Calculated properties

Crystal	System	Theory	Remark	Transition level above valence band of amorphous Si3N4 (+1/0) [eV]	Transition level above valence band of amorphous Si3N4 (0/-1) [eV]
V_N near the interface of SiO$_{2}$ and Si$_{3}$N$_{4}$, with SiO$_{2}$ on top	0.3 Å from interface 2 in a-Si$_{3}$N$_{4}$, coordinated by 3 Si	HISS	one site in one model; a metastable level in HSE06; the same calculation in HSE06 missed its lab check	3.88	2.53